Calculated properties

Q: What does rev-vdW-DF2 give for a single Ir adatom on Si(111), with one CH3 on each top Si atom (without surface reaction) (remark: the same calculation in r2SCAN+rVV10 missed its lab check; may include a change of the surface itself; an atom lies within the surface; rests on an intact structure that is metastable against reacting with the surface)?
A: The E_bind vs. free atom (> 0 if bound) is 3.89 eV.

Task: estimate the RPBE result for a single Sn adatom on bare TiN(111), ending in Ti (unreacted with the surface) (remark: the same calculation in r2SCAN+rVV10 missed its lab check; the program warned about an electronic state; the slab's magnetism may be an artefact).
Answer: E_bind vs. free atom (> 0 if bound) 3.84 eV